Calculations on tetragonal Ti4FeP in I422, no. 97 with DFT-r2SCAN yield a volume per atom of 14.8 Å^3/atom.